First-principles data

| crystal | symmetry | functional | elastic constant C44 [GPa] | isotropic Poisson ratio (VRH) | longitudinal sound velocity vl (polycrystalline) [km/s] | polycrystalline shear wave velocity [km/s] | Debye temperature ΘD from the average sound velocity [K] |
|---|---|---|---|---|---|---|---|
| Sc2MoO6 | I-42m, no. 121 | PET-OMat-S (machine-learned potential) | 47.66 | 0.332 | 7.144 | 3.580 | 516.4 |